Q: What does DFT-r2SCAN give for CaSc2Ga4 [Immm]?
A: The hyperbolic window width is 0.00 eV and the average imaginary part of the interband relative permittivity (800–2500 nm) is 25.